DFT results

Crystal  Space group  System  Functional  Result
NbTaLiNaO6  R3  superlattice period 1 + 1  SevenNet-0 (machine-learned potential)  formation energy -2.58 eV per atom
GeCAs2O  Cc  -  MACE-MPA-0 (machine-learned potential)  shear modulus (VRH average) 16.37 GPa; isotropic Young's modulus in the Voigt–Reuss–Hill (VRH) scheme 42.52 GPa; highest Gamma-point phonon wavenumber of the calculated cell 961.1 cm^-1; polycrystalline Poisson's ratio ν (Hill average) 0.299; vL (polycrystal) 3.502 km/s; isotropic aggregate VS 1.876 km/s